DFT results

formula	space group	system	method	slip vector length [Å]
GaAs (gallium arsenide)	F-43m	glide on (111) with slip vector 1/2[1-10], in the shuffle set, under 3% tensile strain along the plane's normal, counting the work against that constant stress	DFT-r2SCAN	4.008
GaN (gallium nitride)	P6$_{3}$mc	glide on (11-22) with slip vector 1/3[-1-123], between atomic planes 1.02 Å apart	DFT-r2SCAN	6.084
BN	F-43m	slip by 1/2[1-10] on (111), in the shuffle set, under 3% tensile strain along the plane's normal, counting the work against that constant stress	DFT-r2SCAN	2.552
SiC (silicon carbide)	F-43m	glide on (111) with slip vector 1/2[1-10], in the shuffle set, under 3% tensile strain along the plane's normal, counting the work against that constant stress	DFT-r2SCAN	3.080
BeO (beryllium oxide)	P6$_{3}$mc	glide on (10-10) with slip vector 1/3[-12-10], between atomic planes 1.55 Å apart	DFT-r2SCAN	2.691